Computed values

Compound  Space group  Method  Principal EFG component V_zz at the Ir site [×10²¹ V/m²]  η of the EFG at Ir  Absolute value of the nuclear quadrupole coupling constant of iridium [MHz]  Highest-frequency Ir NQR line [MHz]
Ca3 Ir2 Si3  Cmcm, no. 63  r2SCAN  16.3  0.04  322  161